We ran TM on ordered Al0.125In0.125Ga0.75Te0.5Se0.5 [P1] and found that its average electron effective mass is 0.15 mₑ.
When a neutral Cu vacancy in KCuH2 [C2/m] (32-atom cell) is calculated with PBEsol (remark: doubtful), the total magnetic moment per cell is 0.264 μB and the maximum atom-resolved spin moment is 0.052 μB.
When a thin (100)-oriented layer of FeSb<sub>2</sub>O<sub>6</sub> (t ≈ 9 Å, outermost O atoms replaced with Se) is calculated with LDA, the maximum atom-resolved spin moment is 3.713 μB.
When WNi<sub>3</sub>Zn<sub>2</sub>(110) surface [P4/mmm] (5.6 Å slab) is calculated with r2SCAN, the γ<sub>surf</sub> is 2.3 J/m².
When CuPbF<sub>6</sub> [R-3] is calculated with PET-OMat-S (machine-learned potential), the average volume per atom is 15 Å^3/atom.
We ran GAM on the neutral V<sub>S</sub> defect in defect chalcopyrite HgAl<sub>2</sub>S<sub>4</sub> (35-atom simulation cell, with respect to the elemental phases) (remark: doubtful: it includes the strain energy of another functional's geometry) and found that its formation energy is 1.9 eV.
We ran SCAN on the neutral Cu<sub>Au</sub> defect in AuCu<sub>3</sub> [P6<sub>3</sub>/mmc] (24-atom cell, Au-rich growth conditions) (remark: doubtful: it includes the strain energy of another functional's geometry) and found that its formation energy is 0.7 eV.
We ran HSE06 on BaFe<sub>2</sub>H<sub>6</sub>(10-11) surface [P6/mmm] (9.2 Å slab) and found that its computed band gap is 0.0 eV.
When the neutral V<sub>Te</sub> defect in ZrSnS<sub>2</sub>Te<sub>2</sub> [P-3m1] (24-atom host supercell) is calculated with rev-vdW-DF2, the density of electronic states g(E) within roughly 0.4 eV on either side of the Fermi level is 0.438 states/eV per atom.
We ran HSE06 on ScInAl(11-20) surface [P-6m2] (7.0 Å slab) (remark: doubtful) and found that its density of electronic states g(E) within roughly 0.2 eV on either side of the Fermi level is 0.531 states/eV per atom.
We ran r2SCAN on the neutral B<sub>i</sub> defect in ZrCoCu<sub>2</sub> [I4/mmm] (36-atom simulation cell, with respect to the elemental phases) and found that its formation energy is 0.6 eV.
When RuIrO<sub>4</sub> [I4<sub>1</sub>md] is calculated with MS-B86bl, the density of electronic states g(E) within roughly 0.4 eV on either side of the Fermi level is 0.446 states/eV per atom.
We ran HSE06 on RuCo<sub>2</sub>PtAl<sub>4</sub>(11-20) surface [R-3m] (8.3 Å slab) and found that its vacuum work function is 4.8 eV.
We ran HSE06 on a (11-20) film of NbRuCo (about 8 Å thick, with Cu for the outermost Co) and found that its density of electronic states g(E) within roughly 0.2 eV on either side of the Fermi level is 0.601 states/eV per atom.
When the (110) surface of MgIrRhAl [F-43m] (10.7 Å film) is calculated with HSE06 (remark: doubtful: it includes the strain energy of another functional's geometry), the γ<sub>surf</sub> is 2.2 J/m².
When ordered In<sub>0.5</sub>Al<sub>0.5</sub>Te(11-20) surface [R3m] (8.1 Å slab) is calculated with PBEsol, the ionisation energy is 5.0 eV.
We ran r2SCAN on Ir<sub>2</sub>CoNi(100) surface [I-4m2] (5.4 Å slab) and found that its computed band gap is 0.0 eV.
When LaIr<sub>2</sub>Al<sub>3</sub> [P6/mmm] is calculated with r2SCAN, the density of electronic states g(E) within roughly 0.4 eV on either side of the Fermi level is 0.538 states/eV per atom.
We ran BEEF-vdW on Sn substituting for Sb in Sr3BSbO3 [P63/mmc] (1 in 6) and found that its total magnetic moment per cell is 1 μB and its maximum atom-resolved spin moment is 0.237 μB.
When YSc<sub>5</sub>Ga<sub>2</sub>O<sub>2</sub> [Amm2] is calculated with r2SCAN, the heat of formation is -1.6 eV atom⁻¹.
When Mn<sub>2</sub>GaGe(110) surface [I4mm] (5.7 Å slab) is calculated with r2SCAN, the γ<sub>surf</sub> is 1.1 J/m².
We ran MACE-MPA-0 (machine-learned potential) on a V_{Ru}^× center in tetragonal Fe1 Ge2 Ru1 Sr1 [I-4m2] (25-atom host supercell, chemical potentials taken from the elemental phases) and found that its formation energy is 0.7 eV.
When LaScPt<sub>2</sub>Zn(100) surface [I-4m2] (6.1 Å slab) is calculated with r2SCAN, the γ<sub>surf</sub> is 1.3 J/m².
We ran HSE06+D3 on a 2D sheet of Na<sub>2</sub>HfI<sub>6</sub> [R-3] (N = 3 layers) and found that its EA is 3.8 eV.
When the I<sub>Cl</sub> defect in KAgOsCl<sub>6</sub> [P312] (1-in-18 replacement) is calculated with r2SCAN+rVV10 (remark: doubtful: it includes the strain energy of another functional's geometry), the energy of substitution is 0.3 eV.
We ran MACE-MPA-0 (machine-learned potential) on a neutral Pd vacancy (site 2 of 5) in Pd12AuSn3 [P4/mmm] (32-atom cell, from the pure elements) and found that its formation energy is 1.2 eV.
We ran WC on the Si<sub>Al</sub> defect (12-fold site) in Al<sub>3</sub>C [R-3m] (1-in-21 replacement) and found that its density of electronic states g(E) within roughly 0.4 eV on either side of the Fermi level is 0.227 states/eV per atom.
We ran LDA on the (11-20) surface of BaSr2Cu [R-3m] (10.9 Å film) and found that its density of electronic states g(E) within roughly 0.2 eV on either side of the Fermi level is 1.264 states/eV per atom.
We ran r2SCAN on the neutral O<sub>i</sub> defect in Ba<sub>2</sub>CaAu [R3m] (28-atom host supercell) and found that its greatest distance moved by any host atom is 0.311 angstrom.
When Nb<sub>2</sub>O<sub>2</sub>F<sub>3</sub>(001) surface [C2/c] (5.4 Å slab) is calculated with r2SCAN, the mean nearest-neighbour (NN) spacing is 1.951 angstrom, the z<sub>max</sub> − z<sub>min</sub> of the slab's atomic positions is 7.058 angstrom and the separation of the closest pair of atoms is 1.848 angstrom.
We ran PET-OMat-S (machine-learned potential) on the Br<sub>Te</sub> defect in 1T-silicon ditelluride (1-in-18 replacement) (remark: doubtful: it includes the strain energy of another functional's geometry) and found that its energy of substitution is -1.0 eV.
When Ir<sub>4</sub>SbAs<sub>3</sub>S<sub>4</sub> [R3] is calculated with PET-OMat-S (machine-learned potential), the aggregate shear-wave velocity V<sub>S</sub> is 3.098 km/s and the Debye temperature from elastic constants is 395.3 K.